Crystal, System, Functional, Remark, Bader charge of Rh (ground state) [e], "Bader charge of Rh (with the core hole, counting its charge) [e]", Range of the initial-state Rh 3d5/2 shifts over the like atoms (highest less lowest) [eV]
bare Rh(111), "surface Rh atom (bonded to 9 Rh, and to N of the adsorbate; 0.3 Å above the adsorbate-free surface's top heavy atom; one of 2 alike) beside intact adsorbed Ta(NMe2)5, coverage 1.01 per nm²", r2SCAN on r2SCAN+rVV10 geometries, "at best metastable, as a reacted form is lower", 0.10, -0.01, 0.12